Simulation summary

A B atom (in BF2; bonded to 2 F, and to 2 O of the surface) of reacted BF3 (split into BF2 (on Hf and O) and F (on Hf)) on pristine (001) facet of m-HfO2 (adsorbed at a surface density of 0.95 × 10¹⁴ per cm²) was studied in HSE06 ΔSCF on r2SCAN+rVV10 geometries (remark: its lab check passed, but had no case like this; the surface is metastable, as it has a lower form; other products may be lower), where its EB(B 1s) (adsorbate-free surface E_vac = 0, calibrated to one experimental line) equals 199.13 eV.